Mg3Zn2O5 in R-3m by SevenNet-l3i5 (machine-learned potential) → GH 72.66 GPa, E_Hill 188.5 GPa, elastic stiffness constant C11 275.8 GPa, elastic stiffness constant C12 104.5 GPa, elastic stiffness constant C13 88.66 GPa, elastic stiffness constant C33 279.8 GPa
hexagonal La2O3 in P-3m1 by CHGNet 0.3.0 (machine-learned potential) → GH 17.34 GPa, E_Hill 49.52 GPa, elastic stiffness constant C11 168.8 GPa, elastic stiffness constant C12 120.6 GPa, elastic stiffness constant C13 84.46 GPa, elastic stiffness constant C33 133.8 GPa
Sc5AlN6 in Cm by PET-OMAD-S (machine-learned potential) → GH 75.98 GPa, E_Hill 197.8 GPa, Poisson's ratio (Voigt–Reuss–Hill average) 0.302, longitudinal wave velocity of the polycrystalline aggregate 8.521 km/s, transverse sound velocity vt of the polycrystalline aggregate 4.541 km/s, Debye temperature derived from elastic moduli 648.9 K
ScLuGa2O6 in P-3m1 by MACE-MPA-0 (machine-learned potential) → GH 78.77 GPa, E_Hill 204.3 GPa, elastic stiffness constant C11 253.0 GPa, elastic stiffness constant C12 122.6 GPa, elastic stiffness constant C13 129.4 GPa, elastic stiffness constant C33 239.5 GPa
LuPtBi in P-43m by PET-OMAD-S (machine-learned potential) → GH 28.17 GPa, E_Hill 76.30 GPa, highest zone-center phonon frequency of the computed cell 151.5 1/cm, energy relative to the F-43m ordering 196.8 meV atom⁻¹
In5P3As2 in R3m by PET-OMAD-S (machine-learned potential) → GH 28.07 GPa, E_Hill 72.86 GPa, elastic stiffness constant C11 104.7 GPa, elastic stiffness constant C12 41.93 GPa, elastic stiffness constant C13 34.21 GPa, elastic stiffness constant C33 110.8 GPa
face-centered cubic Rh by GFN1-xTB (tight binding) → GH 85.83 GPa, E_Hill 224.3 GPa, elastic stiffness constant C11 298.1 GPa, elastic stiffness constant C12 141.2 GPa, elastic stiffness constant C44 91.15 GPa, Poisson's ratio (Voigt–Reuss–Hill average) 0.307; vs observed: shear modulus 147 GPa (fcc, 298 K, annealed), Young's modulus 378.93 GPa (A1), C11 413 GPa (fcc, 300 K), C12 194 GPa (single crystal), C44 184 GPa (single crystal), Poisson's ratio 0.26 (fcc, 298 K, annealed)
trigonal Te by MS2 → GH 19.30 GPa, E_Hill 45.85 GPa, elastic stiffness constant C11 36.15 GPa, elastic stiffness constant C12 5.36 GPa, elastic stiffness constant C13 23.63 GPa, elastic stiffness constant C33 77.56 GPa; vs observed: shear modulus 16.67 GPa (A8, approximate), Young's modulus 41 GPa, C11 32.8 GPa (trigonal, adiabatic), C12 8.6 GPa (trigonal, single crystal, constant electric field), C13 24.5 GPa (single crystal), C33 71 GPa (single crystal)
LaBiTi2O6 in P4/mmm by SevenNet-l3i5 (machine-learned potential) → GH 42.55 GPa, E_Hill 117.1 GPa, elastic stiffness constant C11 279.3 GPa, elastic stiffness constant C12 111.7 GPa, elastic stiffness constant C13 103.5 GPa, elastic stiffness constant C33 232.3 GPa
3R-WS2 in R3m by rev-vdW-DF2 → GH 42.36 GPa, E_Hill 102.7 GPa, ΔE relative to 2H 0.87 meV atom⁻¹, Poisson's ratio (Voigt–Reuss–Hill average) 0.212; vs observed: WS2 (P63/mmc): Young's modulus 302.4 GPa (monolayer)
CuAlSSe in R3m by PET-MAD-S 1.6 (machine-learned potential) → GH 28.62 GPa, E_Hill 74.13 GPa, elastic stiffness constant C11 131.0 GPa, elastic stiffness constant C12 58.40 GPa, elastic stiffness constant C13 23.99 GPa, elastic stiffness constant C33 89.23 GPa
IrCo2Ni in P21/m by PET-OMat-S (machine-learned potential) → GH 108.7 GPa, E_Hill 276.5 GPa, Poisson's ratio (Voigt–Reuss–Hill average) 0.272, longitudinal wave velocity of the polycrystalline aggregate 5.198 km/s, transverse sound velocity vt of the polycrystalline aggregate 2.911 km/s, Debye temperature derived from elastic moduli 422.1 K
Fe2CoPtB2 in Cm by SevenNet-0 (machine-learned potential) → GH 46.24 GPa, E_Hill 129.9 GPa
wurtzite InSb by DFT (PBE) → GH 18.69 GPa, E_Hill 47.93 GPa, energy relative to zinc blende 10.44 meV atom⁻¹; vs observed: InSb (F-43m): shear modulus 23 GPa (isotropic average); InSb (zincblende, F-43m): Young's modulus 61.9 GPa (isotropic polycrystal average)
cubic perovskite CsZnF3 by DFT-LDA → GH 41.99 GPa, E_Hill 109.4 GPa, elastic stiffness constant C11 138.2 GPa, elastic stiffness constant C12 70.01 GPa, elastic stiffness constant C44 48.27 GPa
Sn6Ge3Si in R3m by GFN1-xTB (tight binding) → GH 14.79 GPa, E_Hill 40.87 GPa, elastic stiffness constant C11 78.79 GPa, elastic stiffness constant C12 48.22 GPa, elastic stiffness constant C13 42.86 GPa, elastic stiffness constant C33 91.67 GPa
LaOs3Sn2 in P6/mmm by PET-OMat-S (machine-learned potential) → GH 54.32 GPa, E_Hill 146.2 GPa, elastic stiffness constant C11 200.0 GPa, elastic stiffness constant C12 133.8 GPa, elastic stiffness constant C13 114.1 GPa, elastic stiffness constant C33 321.6 GPa
rocksalt GaN by DFT (PBEsol) → GH 153.5 GPa, E_Hill 377.2 GPa, elastic stiffness constant C11 354.9 GPa, elastic stiffness constant C12 170.0 GPa, elastic stiffness constant C44 215.7 GPa; vs observed: GaN (P63mc): shear modulus 118 GPa, Young's modulus 295 GPa (nanoindentation)
ordered chalcopyrite ZnSnP2 by CHGNet 0.3.0 (machine-learned potential) → GH 11.67 GPa, E_Hill 32.93 GPa, elastic stiffness constant C11 75.22 GPa, elastic stiffness constant C12 54.21 GPa, elastic stiffness constant C13 54.78 GPa, elastic stiffness constant C33 73.43 GPa
Ni4TiSiO8 in F-43m by rigid-ion Morse (force field) → GH 88.20 GPa, E_Hill 227.4 GPa, elastic stiffness constant C11 269.4 GPa, elastic stiffness constant C12 134.7 GPa, elastic stiffness constant C44 105.6 GPa, Poisson's ratio (Voigt–Reuss–Hill average) 0.289
PbRuO3 in Pm-3m by SevenNet-0 (machine-learned potential) → GH 19.33 GPa, E_Hill 55.85 GPa, elastic stiffness constant C11 173.9 GPa, elastic stiffness constant C12 166.0 GPa, elastic stiffness constant C44 47.19 GPa, Poisson's ratio (Voigt–Reuss–Hill average) 0.445
MgZn2O3 in P63mc by MACE-MPA-0 (machine-learned potential) → GH 42.32 GPa, E_Hill 114.3 GPa, elastic stiffness constant C11 192.8 GPa, elastic stiffness constant C12 108.5 GPa, elastic stiffness constant C13 91.05 GPa, elastic stiffness constant C33 184.2 GPa
ZrSiC2 in P63mc by PET-MAD-S 1.6 (machine-learned potential) → GH 70.85 GPa, E_Hill 185.0 GPa, elastic stiffness constant C11 263.9 GPa, elastic stiffness constant C12 87.25 GPa, elastic stiffness constant C13 113.8 GPa, elastic stiffness constant C33 269.8 GPa
Cd7S5Se2 in R3m by MACE-MPA-0 (machine-learned potential) → GH 13.75 GPa, E_Hill 37.60 GPa, elastic stiffness constant C11 71.29 GPa, elastic stiffness constant C12 37.62 GPa, elastic stiffness constant C13 32.49 GPa, elastic stiffness constant C33 77.59 GPa
Ga2PAs in P3m1, at the lattice parameters of In2PAs by GFN1-xTB (tight binding) → GH 26.15 GPa, E_Hill 59.69 GPa, elastic stiffness constant C11 65.90 GPa, elastic stiffness constant C12 12.23 GPa, elastic stiffness constant C13 6.73 GPa, elastic stiffness constant C33 66.67 GPa
ScAlO3 in R32 by MACE-MPA-0+D3(BJ) (machine-learned potential) → GH 101.4 GPa, E_Hill 259.9 GPa, elastic stiffness constant C11 363.8 GPa, elastic stiffness constant C12 150.3 GPa, elastic stiffness constant C13 116.3 GPa, elastic stiffness constant C33 301.4 GPa; vs observed: ScAlO3 (perovskite, Pnma): shear modulus 140 GPa (isotropic aggregate)
zincblende CdS in F-43m by MACE-MPA-0 (machine-learned potential) → GH 14.19 GPa, E_Hill 38.98 GPa, E − EWZ 3.93 meV atom⁻¹, Poisson's ratio (Voigt–Reuss–Hill average) 0.374, longitudinal wave velocity of the polycrystalline aggregate 3.926 km/s, transverse sound velocity vt of the polycrystalline aggregate 1.764 km/s; vs observed: CdS (P63mc): shear modulus 15 GPa, transverse speed of sound 1.76 km/s; CdS (hexagonal, P63mc): Young's modulus 42 GPa (293 K, polycrystal average from single-crystal data), Poisson's ratio 0.38 (293 K, polycrystal average from single-crystal data); CdS (hexagonal, point group 6mm, P63mc): longitudinal speed of sound 4500 m/s (single crystal, extensional mode)
K4ZnCSe in R3m by PET-OMat-S (machine-learned potential) → GH 8.57 GPa, E_Hill 21.74 GPa, elastic stiffness constant C11 26.39 GPa, elastic stiffness constant C12 11.21 GPa, elastic stiffness constant C13 7.03 GPa, elastic stiffness constant C33 38.00 GPa
NaSb in P21/c by DFT (PBEsol) → GH 8.55 GPa, E_Hill 22.76 GPa
Al8As5Sb3 in Cm by PET-OMat-S (machine-learned potential) → GH 34.13 GPa, E_Hill 85.75 GPa
CaB6 in Pm-3m by MACE-MPA-0 (machine-learned potential) → GH 56.55 GPa, E_Hill 150.6 GPa, elastic stiffness constant C11 342.8 GPa, elastic stiffness constant C12 51.46 GPa, elastic stiffness constant C44 26.27 GPa; vs observed: Young's modulus 451 GPa (298 K)
InAlSn4As2 in P-6m2 by SevenNet-0 (machine-learned potential) → GH 11.92 GPa, E_Hill 31.97 GPa, elastic stiffness constant C11 41.78 GPa, elastic stiffness constant C12 25.83 GPa, elastic stiffness constant C13 29.10 GPa, elastic stiffness constant C33 54.04 GPa